Simulation summary

## bare Si(100)-p(2×2) surface with asymmetric dimers, one impact of a neutral 25 eV Br atom, normal incidence, impact line 1.79 Å from a top Si atom and 0.84 Å from another Si atom 1.4 Å below the top, slab at 0 K
RPBE molecular dynamics results
remark: not checked against measurements; one trajectory, not a mean
Br projectile depth at deepest penetration (from the topmost host atom, positive downward): 3.34 angstrom
max. target-atom recoil energy: 5.60 eV